Simulation summary

alpha-Al2O3 (R-3c), Mg on Al's site, charge 0, spin 1/2, about C1 symmetry, nucleus: Al with 6 O at 1.83 to 1.98 Å, 1.87 Å from the atom with the most spin / DD-PBE0 on HSE06 geometries (remark: the isotropic part lacks core polarization) / ²⁷Al isotropic hyperfine coupling constant -25.2 MHz / ²⁷Al dipolar hyperfine coupling b (A∥ = a_iso + 2b) 1.06 MHz